Calculated properties

hydroxylated wurtzite ZnO(0001), with 5.6 bridging OH per nm², O atom (in C2H5O3Zn; bonded to 2 O) of the adsorbed product of the step O-ZnEt* + O3 → O-Zn(OOOEt)* (earlier: ZnEt2 binds at O-H and loses Et as C2H6), coverage 0.92 per nm² by r2SCAN ΔSCF on r2SCAN+rVV10 geometries (remark: its lab check passed, but had no case like this; the slab has an unscreened polarization field; the product may have lower forms; less sure, as electrons probably drifted into a level that the hole pulls down) -> final-state (screening) part of the O 1s shift (relative to the substrate's own line) 0.89 eV